| formula | symmetry | system | functional | Eb^exc of the direct-exciton ground state [eV] | energy of the lowest optically active exciton [eV] |
|---|---|---|---|---|---|
| Rb2AuH5 | I4mm, no. 107 | (001)-plane biaxial strain: +3.6%, cell clamped out of plane | G0W0+BSE | 1.516 | 3.102 |